First-principles data

[HSE06-D3(BJ)//r²SCAN+rVV10] fluorinated monoclinic HfO2(-111), with 18.3 F per nm², reaction Hf(OH)3* + F* + H2O(g) → Hf(OH)4* + HF(g) at a top Hf atom (originally bonded to 6 F; already out on the surface, 6.3 Å from its lattice site), in a rebuilt form of the surface, 1.31 nm² cell (remark: not checked against measurements; a state is an ion pair, not a neutral adsorbed molecule; a state may be metastable; includes a rearrangement of the surface; the surface has many rebuilt forms, and lower ones may exist; the surface is metastable, as it has a lower form): reaction energy of ligand uptake = 0.12 eV